Crystal; Symmetry; System; Method; Result
Ga3PAs2; Cm; S substituting for As (site 1 of 4), 1 in 8; PBE+D3(BJ); ΔE_sub 0.13 eV
W2MoSi6; Fmmm; (001) surface, 6.8 Å film; SevenNet-0 (machine-learned potential); surface formation energy 1.37 J/m²
Au₂Mg; I4/mmm; -; LAK; DOS within ~0.4 eV of E_F 0.286 states/eV per atom
CrOCl (chromium(III) oxide chloride); -; 2D sheet; r²SCAN; electron affinity (EA) 4.94 eV